Computed values

With vdW-DF3-opt2, we obtain for tetragonal Ta3Mo2Se2 (space group I4/mmm) a computed band gap of 0.00 eV.
With DFT (PBE), we obtain for orthorhombic Nb2SnSb3 (space group Fmm2) a computed band gap of 0.00 eV.
With r²SCAN+rVV10, we obtain for hexagonal LiInI2 (space group P6_3/mmc) a computed band gap of 1.43 eV.
Calculations on orthorhombic LiCdScO3 (space group Imm2) with hybrid DFT (HSE06) yield a computed band gap of 3.86 eV.
Calculations on tetragonal Mg6SbAsN2 (space group P4/mmm) with hybrid DFT (HSE06) yield a computed band gap of 1.75 eV.
Calculations on rhombohedral Tl2SrO2 (space group R-3m) with hybrid DFT (HSE06) yield a computed band gap of 2.41 eV.
With DD-r²SCANH with spin-orbit coupling, we obtain for Sr2GeO4 (space group Fddd) a computed band gap of 6.98 eV.
With hybrid DFT (HSE06), we obtain for ferroelectric RbH2AsO4 a computed band gap of 6.05 eV.
Calculations on K2Na2BaSb2 (space group P-6m2) with hybrid DFT (HSE06) yield a computed band gap of 1.20 eV.
With r²SCAN+D4, we obtain for AuCN (space group R3m) a computed band gap of 3.25 eV.
Calculations on rhombohedral ThTaN3 (space group R3c) with hybrid DFT (HSE06) yield a computed band gap of 2.86 eV.
With DFT (r2SCAN), we obtain for cubic Zn3NbN4 (space group P-43m) a computed band gap of 0.00 eV.
Calculations on Li4Ca3(CO3)5 (space group C2) with GW (G₀W₀@r²SCAN) yield a computed band gap of 8.55 eV.
Calculations on BaTi(PO4)2 (space group C2/m) with hybrid DFT (HSE06) yield a computed band gap of 4.45 eV. Experiment gives BaTi(PO4)2 (phase not stated) a band gap of 3.8 eV (298 K).
Calculations on monoclinic Hg2As3Br (space group C2/c) with r²SCAN+rVV10 yield a computed band gap of 1.17 eV.
Calculations on monoclinic Tm2S3 (space group P2_1/m) with DFT (r2SCAN) (remark: 4f levels left out) yield a computed band gap of 1.49 eV. As measured, Tm2S3 (cubic) has a band gap of 2.43 eV.
With DFT (PBE), we obtain for ZnNi(CN)4 (space group I-4m2) a computed band gap of 3.20 eV.
With hybrid DFT (HSE06), we obtain for triclinic SrSiHF7 (space group P1) a computed band gap of 9.38 eV.
Calculations on YB3O6 (space group C2/c) with r²SCAN+rVV10 yield a computed band gap of 6.28 eV.
Calculations on Cs2Cu2GeS4 (space group C222) with hybrid DFT (HSE06) yield a computed band gap of 2.55 eV.
Calculations on orthorhombic LaBi3S6 (space group Pmc2_1) with hybrid DFT (HSE06) yield a computed band gap of 2.14 eV.
With hybrid DFT (HSE06), we obtain for cristobalite-type BAsO4 a computed band gap of 6.96 eV.
With hybrid DFT (HSE06), we obtain for monoclinic Li4TiGeO6 (space group C2/m) a computed band gap of 4.91 eV.
Calculations on orthorhombic Cs2TiAs2 (space group Ibam) with hybrid DFT (HSE06) yield a computed band gap of 0.85 eV.